{"compound": "amorphous Sn51Ga39Zn10 oxide", "method": "r2SCAN+rVV10", "remark": "a learned potential made the glass", "density [g/cm^3]": 6.032, "Young's modulus E [GPa]": 127, "average cation CN": 5.29, "mean nearest-neighbour bond distance [Å]": 2.007, "formation energy E_f [eV per atom]": -1.83}
{"compound": "non-crystalline 76.5ZnO·16Ga2O3·7.4In2O3", "method": "DFT-r2SCAN", "remark": "a learned potential made the glass", "εs": 13.0}
{"compound": "non-crystalline Si15Se34S51", "method": "DFT-r2SCAN", "remark": "a learned potential made the glass", "εs": 5.21}
{"compound": "non-crystalline 64Ga2O3·36In2O3", "method": "DFT-r2SCAN", "remark": "a learned potential made the glass", "εs": 13.0}
{"compound": "non-crystalline 70.1HfO2·18.2Al2O3·11.7La2O3", "method": "DFT-r2SCAN", "remark": "a learned potential made the glass", "εs": 17.2}
{"compound": "amorphous Si81La14Al5 oxynitride with 19% N", "method": "DFT-r2SCAN", "remark": "a learned potential made the glass", "εs": 7.90}
{"compound": "non-crystalline 37.9Y2O3·27.6HfO2·27.6ZrO2·6.9SiO2", "method": "r2SCAN with HSE06's shift", "remark": "a learned potential made the glass", "theoretical optical band gap Eg from the Tauc plot [eV]": 5.43, "index of refraction (n) for 633 nm light": 2.040}
{"compound": "non-crystalline 90SiO2·10ZnO", "method": "r2SCAN+rVV10", "remark": "a learned potential made the glass", "density [g/cm^3]": 2.373, "Young's modulus E [GPa]": 55.8, "average cation CN": 3.93, "mean nearest-neighbour bond distance [Å]": 1.645, "formation energy E_f [eV per atom]": -2.86}
{"compound": "non-crystalline Ge12Sb19Se69", "method": "a learned potential", "density [g/cm^3]": 4.626, "total atom concentration [atoms/nm³]": 32.27}
{"compound": "non-crystalline 66HfO2·30.9MgO·3.1Al2O3", "method": "r2SCAN with HSE06's shift", "remark": "a learned potential made the glass", "theoretical optical band gap Eg from the Tauc plot [eV]": 5.63, "index of refraction (n) for 633 nm light": 1.973}
{"compound": "non-crystalline As34Sb27Se39", "method": "r2SCAN+rVV10", "remark": "a learned potential made the glass", "density [g/cm^3]": 5.093, "Young's modulus E [GPa]": 21.1, "CN_avg": 2.69, "mean nearest-neighbour bond distance [Å]": 2.590, "formation energy E_f [eV per atom]": -0.0457}
{"compound": "non-crystalline Cu61N39", "method": "DFT-r2SCAN", "remark": "a learned potential made the glass", "density [g/cm^3]": 5.655, "CN_avg": 7.60, "mean nearest-neighbour bond distance [Å]": 2.381, "formation energy E_f [eV per atom]": 0.622}